First-principles data

1. orthorhombic GePb<sub>5</sub>C<sub>5</sub>Sn (space group #25): GGA-PBEsol mean density of states in a window of roughly ±0.4 eV centred on E<sub>F</sub> 0.180 states/eV per atom
2. rhombohedral Y<sub>7</sub>LuC<sub>3</sub>N (space group #160), pressure: 1.5 GPa: r²SCAN+SOC mean density of states in a window of roughly ±0.4 eV centred on E<sub>F</sub> 0.664 states/eV per atom
3. orthorhombic ruthenium tantalum vanadium oxide (Ru<sub>2</sub>TaVO<sub>8</sub>) (space group #44), +1.2% (010) biaxial strain: HSE mean density of states in a window of roughly ±0.4 eV centred on E<sub>F</sub> 0.271 states/eV per atom
4. trigonal Ge<sub>9</sub>Si<sub>2</sub>C (space group #156): PBEsol+D3(BJ) mean density of states in a window of roughly ±0.4 eV centred on E<sub>F</sub> 0.100 states/eV per atom
5. tetragonal TiOF (space group #92): LDA mean density of states in a window of roughly ±0.4 eV centred on E<sub>F</sub> 0.795 states/eV per atom, spin polarization P close to the Fermi level 30.47 %, largest local spin magnetic moment μ<sub>spin</sub> 0.586 μ_B
6. Zr4Pt7Ge6 (space group Im-3m): WC mean density of states in a window of roughly ±0.4 eV centred on E<sub>F</sub> 0.735 states/eV per atom
7. orthorhombic ordered ZrTe<sub>0.5</sub>Se<sub>0.5</sub> (space group #26): r²SCAN mean density of states in a window of roughly ±0.4 eV centred on E<sub>F</sub> 0.395 states/eV per atom
8. rhombohedral scandium titanium carbide (Sc<sub>3</sub>Ti<sub>5</sub>C<sub>8</sub>) (space group #166): GGA-PBEsol mean density of states in a window of roughly ±0.4 eV centred on E<sub>F</sub> 0.362 states/eV per atom
9. trigonal NbPt<sub>4</sub>Se<sub>8</sub>Te<sub>2</sub> (space group #156): HSE06+D3(BJ) mean density of states in a window of roughly ±0.4 eV centred on E<sub>F</sub> 0.256 states/eV per atom
10. orthorhombic Zr<sub>2</sub>MnCu intermetallic (space group #71), +1.5% (001) biaxial strain: SG4 mean density of states in a window of roughly ±0.4 eV centred on E<sub>F</sub> 0.912 states/eV per atom, E<sub>strained</sub> − E<sub>unstrained</sub> 4.079 meV per atom, mean in-plane stress σ<sub>∥</sub> (positive = tensile) 2.975 GPa
11. tetragonal hafnium tantalum oxide (HfTaO<sub>4</sub>) (space group #129), pressure: 15 GPa: r²SCAN (remark: doubtful: the average over energy may be far from the value at the Fermi level itself, and can even change the other way) mean density of states in a window of roughly ±0.4 eV centred on E<sub>F</sub> 0.629 states/eV per atom
12. trigonal WNbSeTe<sub>3</sub> (space group #156), applied [1-100]–[11-20] shear of +1.5%: LDA mean density of states in a window of roughly ±0.4 eV centred on E<sub>F</sub> 0.494 states/eV per atom